Calculated properties

## O8Si2TiZr (I-4m2)
HSEsol results
absorption edge at α = 10 μm⁻¹: 4.648 eV
reflectance R at λ = 589 nm: 11.89 %
index of refraction at 589 nm: 2.053
extinction coefficient k at 589 nm: 0.000
index of refraction at 193 nm: 2.064
extinction coefficient k at 193 nm: 0.740

## T-yttrium tantalate (I41/a)
r²SCAN results
absorption edge at α = 10 μm⁻¹: 5.354 eV
reflectance R at λ = 589 nm: 13.37 %
index of refraction at 589 nm: 2.153
extinction coefficient k at 589 nm: 0.000
index of refraction at 193 nm: 2.447
extinction coefficient k at 193 nm: 0.977